formula & symmetry & case & method & remark & conduction-band effective mass [m0] \\
\hline
BeCdSe$_{2}$ & I$\bar{4}$2d & - & SOGGA & - & 0.16 \\
cotunnite HfO$_{2}$ & Pnma & -3% biaxial strain in the (001) plane & mTASK & - & 0.88 \\
Al5P3As2 & C2 & - & DFT-r2SCAN & doubtful & 0.32 \\
C$_{18}$H$_{10}$Cl$_{2}$O$_{2}$S$_{2}$ & P$\bar{1}$ & +1.5% uniaxial strain along [100], other dimensions held & rVV10 & doubtful & 4.76 \\